First-principles data

ordered LiTa₀.₅Nb₀.₅O₃ in R3, rhombohedral, -2% uniaxial strain along [0001] / PBEsol / volume: 10.4 Å3/atom
BaFeCoAs2 in I-4m2, +2.4% biaxial strain in the (100) plane / MACE-MPA-0 (machine-learned potential) / volume: 20.3 Å3/atom
Ti₈Al₄CN₃ in P3̄m1, trigonal, -1% biaxial strain in the (0001) plane / CHGNet 0.3.0 (machine-learned potential) / volume: 13.3 Å3/atom
ordered Ta₀.₂Nb₀.₈C in P6̄m2, hexagonal / PBE / volume: 11.6 Å3/atom